Calculated properties

We ran r2SCAN+SOC on CaLaCu₂As₂ (P3̄m1) (remark: doubtful: the average over energy may be far from the value at the Fermi level itself, and can even change the other way) and found that its density of states within about 0.2 eV of the Fermi level is 0.310 states/eV per atom.

When TiMoN₂ (I4₁/amd) is calculated with MS1, the density of states within about 0.2 eV of the Fermi level is 0.572 states/eV per atom.

When AgCuZn₄ (P4/mmm) is calculated with LDA (VWN), the density of states within about 0.2 eV of the Fermi level is 0.330 states/eV per atom.

When In₂BNAs₂ (Cm) (with the lattice vectors of In₂BNP₂) is calculated with PBEsol, the density of states within about 0.2 eV of the Fermi level is 0.099 states/eV per atom.

When LaCo₄Al₃ (R3̄m) (with the lattice vectors of LaPt₄Al₃) is calculated with PBEsol, the density of states within about 0.2 eV of the Fermi level is 1.156 states/eV per atom.

When Y₃PdAg₂ (P4/mmm) (P = 1 GPa) is calculated with r2SCAN+SOC, the density of states within about 0.2 eV of the Fermi level is 0.668 states/eV per atom.

When W6IrAl (Pm-3) is calculated with HSE12, the density of states within about 0.2 eV of the Fermi level is 0.681 states/eV per atom.

We ran SG4 on La₂Zn₃Al (Cm) (with the lattice vectors of Y₂Zn₃Al) and found that its density of states within about 0.2 eV of the Fermi level is 0.658 states/eV per atom.

We ran PBEsol on TiTaWRu₃ (P3m1) and found that its density of states within about 0.2 eV of the Fermi level is 1.215 states/eV per atom, its Drude plasma energy (mean over directions) is 3.701 eV, its Drude plasma energy (in the basal plane) is 3.521 eV, its Drude plasma energy (along c) is 4.038 eV, its resistivity times mean free path, ρλ (mean over directions) is 9.719 10⁻¹⁶ Ω m² and its resistivity times mean free path, ρλ (in the basal plane) is 10.61 10⁻¹⁶ Ω m².

When MgNbPt₂ (P4/mmm) is calculated with PBEsol, the density of states within about 0.2 eV of the Fermi level is 0.378 states/eV per atom.

When VGeSi (I4mm) is calculated with LDA, the density of states within about 0.2 eV of the Fermi level is 0.411 states/eV per atom, the mean Fermi velocity is 4.910 10⁵ m/s, the shear modulus (Hill average) is 130.7 GPa, the Young's modulus (Hill average) is 313.2 GPa, the elastic constant C11 is 261.1 GPa and the elastic constant C12 is 153.6 GPa.

When Ta₂NbVN₄ (Pmm2) is calculated with TM, the density of states within about 0.2 eV of the Fermi level is 0.066 states/eV per atom.

When LaAl₂Sb (P4/mmm) (with the lattice vectors of LaSn₂Sb) is calculated with vdW-DF-C09, the density of states within about 0.2 eV of the Fermi level is 0.607 states/eV per atom and the mean Fermi velocity is 6.660 10⁵ m/s.

We ran HSE06 on Lu₂In (P6₃/mmc) and found that its density of states within about 0.2 eV of the Fermi level is 0.747 states/eV per atom.

We ran PBEsol on IrPdHf2 (Fm-3m) and found that its density of states within about 0.2 eV of the Fermi level is 0.768 states/eV per atom, its mean Fermi velocity is 4.922 10⁵ m/s, its Drude plasma energy (mean over directions) is 5.507 eV and its resistivity times mean free path, ρλ (mean over directions) is 8.485 10⁻¹⁶ Ω m².

We ran r2SCAN on HfZrMoRh (F4̄3m) and found that its density of states within about 0.2 eV of the Fermi level is 0.775 states/eV per atom, its mean Fermi velocity is 4.162 10⁵ m/s, its Drude plasma energy (mean over directions) is 5.332 eV and its resistivity times mean free path, ρλ (mean over directions) is 10.53 10⁻¹⁶ Ω m².

When CsNaMoCl₆ (P312) (+2.4% biaxial strain parallel to (0001)) is calculated with TASK (remark: doubtful: the run may have ended in a false, metastable or unconverged electronic or spin state), the density of states within about 0.2 eV of the Fermi level is 0.874 states/eV per atom, the spin polarisation near the Fermi level is 100 % and the largest spin moment on one atom is 1.921 μB.

We ran r2SCAN on NbMoRuPt (Ama2) and found that its density of states within about 0.2 eV of the Fermi level is 0.895 states/eV per atom.

We ran LAK on Nb₄CSb₂P (P3̄m1) and found that its density of states within about 0.2 eV of the Fermi level is 0.542 states/eV per atom.

When Cs₂AuCdI (P4/nmm) (P = 8 GPa) is calculated with WC, the density of states within about 0.2 eV of the Fermi level is 0.177 states/eV per atom.

When RhCuAl₆ (Fm3̄m) is calculated with PBEsol (remark: doubtful), the density of states within about 0.2 eV of the Fermi level is 0.386 states/eV per atom.

When V3Mo3Ge2 (R32) is calculated with r2SCAN, the density of states within about 0.2 eV of the Fermi level is 0.400 states/eV per atom.

When Hf₄AlAsN₂ (P6̄m2) is calculated with MS-B86bl, the density of states within about 0.2 eV of the Fermi level is 0.318 states/eV per atom.

We ran LDA on ZrN (P-62m) and found that its density of states within about 0.2 eV of the Fermi level is 0.687 states/eV per atom.

When Zr₂GaSb₃ (P4̄m2) is calculated with WC, the density of states within about 0.2 eV of the Fermi level is 0.377 states/eV per atom.

We ran LDA on Ni₆Ge₂Si (P6̄2m) (+1% biaxial strain parallel to (0001)) and found that its density of states within about 0.2 eV of the Fermi level is 0.351 states/eV per atom.

We ran optPBE-vdW on Mo2Si (I4/mcm) and found that its density of states within about 0.2 eV of the Fermi level is 0.823 states/eV per atom.

When Nb₄C₃ (I4/mmm) (with the lattice vectors of W₄C₃) is calculated with HSE06, the density of states within about 0.2 eV of the Fermi level is 0.304 states/eV per atom.

We ran r2SCAN+SOC on AgInSn₂ (P4/mmm) (applied [100]–[001] shear of +2.25%) and found that its density of states within about 0.2 eV of the Fermi level is 0.395 states/eV per atom, its mean Fermi velocity is 9.538 10⁵ m/s, its energy relative to the unstrained cell is -0.097 meV/atom and its shear stress is 0.017 GPa.

We ran LDA on VAu (P4/nmm) (on the lattice of TiAu) and found that its density of states within about 0.2 eV of the Fermi level is 1.409 states/eV per atom, its mean Fermi velocity is 2.072 10⁵ m/s and its largest spin moment on one atom is 0.000 μB.

When Ti₂NbIr (P4₂/mmc) is calculated with PBEsol, the density of states within about 0.2 eV of the Fermi level is 1.070 states/eV per atom, the shear modulus (Hill average) is 66.52 GPa, the Young's modulus (Hill average) is 179.8 GPa, the elastic constant C11 is 310.6 GPa, the elastic constant C12 is 134.7 GPa and the elastic constant C13 is 143.7 GPa.

When ZrTiCo₂Cu₂In₂ (P4̄m2) is calculated with MVS, the density of states within about 0.2 eV of the Fermi level is 0.892 states/eV per atom.